1. the reaction CH3OH* → CH3* + OH* on Ru(10-15) precovered with 1.8 (EtCp) per nm², 1.69 nm² cell: r2SCAN+rVV10//rev-vdW-DF2 (remark: the same calculation in rev-vdW-DF2 missed its lab check on clean surfaces' barriers; the clean surface was searched harder than the layer; only an estimate, as no saddle converged; the clean surface's cell may differ in width) ETS(covered) − ETS(clean), both relative to the gas phase -0.43 eV
2. step 1,3-cyclohexadiene* → cyclo[CH₂CHCHCHCHCH]* + H* on Mo(110) bearing a precoverage of 1.7 C₆H₆ per nm², 1.75 nm² cell, chd: 1,3-cyclohexadiene: optB88-vdW//rev-vdW-DF2 (remark: the same calculation in rev-vdW-DF2 missed its lab check on clean surfaces' barriers; the clean surface's cell may differ in width) ETS(covered) − ETS(clean), both relative to the gas phase 0.06 eV